- a-SiO2 with OSi(CH3)3 and OH surface densities of 2.1 and 2.1 nm⁻², band of the symmetric C-H stretch of CH3 bonded to Si (9 modes per cell), 1.5 nm² cell: r²SCAN+rVV10 (remark: such values missed their lab check in r2SCAN+rVV10; one small patch, and a learned potential made the glass) intensity-weighted harmonic frequency ΣI_iω_i/ΣI_i 3014 1/cm, Morse-corrected vibrational frequency 2887 1/cm, harmonic frequency with H replaced by D 2165 1/cm
- monoclinic HfO2 [P21/c], Si on Hf's site next to Sn on Hf's site, charge +1, C1 symmetry, local vibrational mode: the 3rd highest of 3, mainly a stretch of O-Si: r2SCAN (remark: its lab check passed, but had no case like this; may lie within the host's longitudinal optical band) ω_harm 862 1/cm, harmonic LVM frequency ω with ³⁰Si instead of ²⁸Si as the defect Si atom 855 1/cm, harmonic frequency ω with an O atom 1.66 Å away from the defect's Si labeled as ¹⁸O instead of ¹⁶O 833 1/cm
- (001) face of silicon (2×1 structure, rest of the surface covered with H), band of the rock of SiH3 bonded to Si (mixed with the motion of the slab's own bonds; 4 modes per cell) at the reacting site after the step Si2H6(g) → SiH3* + SiH3* (at the two atoms of one dimer (bare Si and bare Si)), 2.4 nm² cell: rev-vdW-DF2 (remark: the product may have lower forms) intensity-weighted harmonic frequency ΣI_iω_i/ΣI_i 503 1/cm
- GaN(0001) with OH and H2O coadsorbed in a 3:1 ratio and occupying all top-layer Ga sites, band of the Ga-O stretch of OH2 bonded to Ga (mixed with the torsion of OH bonded to Ga; 3 modes per cell), 1.0 nm² cell: r²SCAN+rVV10 (remark: the slab has an unscreened polarization field) intensity-weighted harmonic frequency ΣI_iω_i/ΣI_i 479 1/cm, harmonic frequency with H replaced by D 470 1/cm
- 3C-SiC [F-43m], C on Si's site, 3C polytype, charge 0, Td symmetry, local vibrational mode: the highest of 2, mostly of atoms other than the defect's C, in a phonon gap: HSE06 at r²SCAN's lattice (remark: its lab check passed, but had no case like this) ω_harm 728 1/cm
- Ge(110) covered with hydrogen except at the reacting site, gain peak (mostly the Ge-H stretch of GeH bonded to two Ge) in the infrared difference spectrum (after less before, reacting groups only, field normal to the surface, 20 cm-1 line width) of the step GeH3* → GeH* + H2(g) (at two bonded surface atoms (Ge-GeH3 and Ge-H)), 1.4 nm² cell: r²SCAN+rVV10 (remark: the product may have lower forms) harmonic vibrational wavenumber ν̃ 1912 1/cm
- alpha-Al2O3 [R-3c, rhombohedral], complex of Ca incorporated on the Al sublattice and a H interstitial defect, charge 0, C1 symmetry, local vibrational mode: the 2nd highest of 2, a bend or wag of H across its bond to O: RPBE at r²SCAN's lattice ω_harm 1186 1/cm
- β-Si3N4(0001) surface terminated with 6.0 NH2 and 6.0 NH per nm², band of the antisymmetric N-H stretch of NH2 bonded to Mo (mixed with the antisymmetric N-H stretch of NH2 bonded to Si; one mode per cell) at the reacting site after the step N-MoF5* + NH3 → N-MoF4(NH2)* + HF (earlier: MoF6 binds at N-H and loses F as HF; one surface proton had also moved), 1.5 nm² cell: rev-vdW-DF2 (remark: such values missed their lab check in r2SCAN+rVV10; the product may have lower forms) harmonic vibrational wavenumber ν̃ 3507 1/cm
- AlN(10-10), with one NH2 on each top Al and one H on each top N, band of the rock of CH2 bonded to C and N (mixed with the rock of CH3 bonded to C; rock of CH3 bonded to N; the higher in wavenumber of 2 such; one mode per cell) at the reacting site after the step N-H* + Hf(NEtMe)4 → N-Hf(NEtMe)3* + HNEtMe, 0.9 nm² cell: PBEsol (remark: the product may have lower forms) harmonic vibrational wavenumber ν̃ 1114 1/cm